rhombohedral Ta3WSe8 [R-3m] by rev-vdW-DF2 -> volume 21.8 Å³ per atom
cubic Tl2CaPbBr6 [Fm-3m] by HSE06 -> density 4.814 g/cm³, mean distance to the nearest neighbour 3.109 Å, lattice constant a 11.61 Å, mean distance from the Tl site to its 12 nearest neighbours 4.107 Å
tetragonal BaMgAl3 [I-4m2] by WC -> density of states within about 0.2 eV of the Fermi level 0.355 states/eV per atom
monoclinic Si [C2/m] by GW (G0W0 from PBEsol) -> calculated smallest direct gap 1.024 eV; vs lab value: Si (phase not stated): smallest direct gap = 3.4 eV (4.2 K, at the Γ point)
orthorhombic CaGa2Se2Te2 [Cccm] by PBEsol -> hole mass (harmonic mean over directions) 0.500 m_e, shear modulus (Hill average) 15.96 GPa, Young's modulus (Hill average) 41.32 GPa, Poisson's ratio (Hill average) 0.295, longitudinal speed of sound in a polycrystal 3.275 km/s
C6H11AuCl2S3 [P212121], +2% uniaxial strain along [001], other dimensions held by HSE06+D3 -> calculated band gap 4.66 eV
rhombohedral AgTi4 [R-3m] by r2SCAN+D3(BJ) -> density of states within about 0.2 eV of the Fermi level 1.210 states/eV per atom
rhombohedral Bi2Se3 by HSE06+D3 -> calculated band gap 0.92 eV; vs lab value: band gap = 0.27 eV (tetradymite, 298 K)
hexagonal Nb2V3N5 [P-6m2] by LDA (remark: doubtful: it includes the strain energy of another functional's geometry) -> formation energy -1.51 eV per atom
ScZn3AlO6 [R3m] by LDA -> electron effective mass 0.33 electron masses
CGeSi3 [C2/m] by MACE-MPA-0 (machine-learned potential) -> elastic Debye temperature 449.6 K
orthorhombic WMoAuAl5 [Pmm2] by r2SCAN+D3(BJ)+SOC -> volume 14.8 Å³ per atom
Ti3MoCo2Cu2 [P4mm] by PBEsol+SOC -> calculated band gap 0.00 eV
cubic WLi6 [Fm-3m] by PBEsol (remark: doubtful: a missing or small moment may come from starting with too little spin, or none) -> density 2.932 g/cm³, mean distance to the nearest neighbour 2.826 Å, lattice constant a 7.994 Å, mean distance from the Li site to its 10 nearest neighbours 2.826 Å
rhombohedral Cu4Co3IrTe8 [R-3m] by r2SCAN+rVV10 -> volume 24.0 Å³ per atom
orthorhombic Fe3Pd3Co2 [Pmmm] by BEEF-vdW -> magnetic moment 1.59 μB per atom
orthorhombic Pt10InPb [Pmmm] by HISS -> density of states within about 0.4 eV of the Fermi level 0.510 states/eV per atom
Pb3Zn3S2Se4 [P-3m1] by HLE16 -> hole mass (harmonic mean over directions) 0.287 m_e
cubic VMn2 [Fd-3m] by PBEsol -> formation energy -0.13 eV per atom
In2PbCl2Br2 [C2/m], +1.2% biaxial strain in the (001) plane by r2SCAN+rVV10 -> hole mass (harmonic mean over directions) 0.714 m_e, energy relative to the unstrained cell 0.501 meV/atom, mean in-plane stress, positive in tension 0.158 GPa
Y3InS6 [Cmc21], -2.25% uniaxial strain along [100] by r2SCAN -> hole mass (harmonic mean over directions) 0.626 m_e, energy relative to the unstrained cell 4.702 meV/atom, uniaxial stress, positive in tension -2.801 GPa
orthorhombic CuBiO2 [Pma2] by LDA (remark: doubtful) -> hole mass (harmonic mean over directions) 0.645 m_e
orthorhombic VO2 [Cmcm], +1.5% equibiaxial strain in (001) by PET-OMat-S (machine-learned potential) -> energy relative to the unstrained cell 3.491 meV/atom, mean in-plane stress, positive in tension 2.983 GPa
rhombohedral NaBrF6 [R-3m] by LDA -> lowest optical phonon at the zone centre (negative if imaginary) -135.9 cm⁻¹
monoclinic Zn2Hg2Se3S [Pm] by r2SCAN -> hole mass (harmonic mean over directions) 0.157 m_e, median energy of the optical transitions 4.367 eV
monoclinic C14H18Ag2Cl4N2 [C2/m] by rVV10 (remark: doubtful) -> electron effective mass 1.12 electron masses
trigonal Nb6C5N [P-31m] by rSCAN -> density of states within about 0.4 eV of the Fermi level 0.406 states/eV per atom
orthorhombic MoCoNi2Si5 [Imm2], +2% equibiaxial strain in (100) by PET-OMat-S (machine-learned potential) -> energy relative to the unstrained cell 7.338 meV/atom, mean in-plane stress, positive in tension 4.332 GPa
rhombohedral BaSrSn2F12 [R-3m] by PBEsol0 -> calculated smallest direct gap 7.982 eV
VFeNi4 [Cmmm], on the lattice of VFePd4 by PBEsol (remark: doubtful) -> mean distance to the nearest neighbour 2.627 Å, mean distance from the Ni site to its 12 nearest neighbours 2.707 Å
tetragonal NiO2 [P42/mnm] by RPA@r2SCAN -> energy relative to the P-3m1 structure 146.7 meV/atom
Pd2CuSn [P4/mmm], at 4 GPa by r2SCAN -> density of states within about 0.2 eV of the Fermi level 0.380 states/eV per atom, mean Fermi velocity 7.228 10⁵ m/s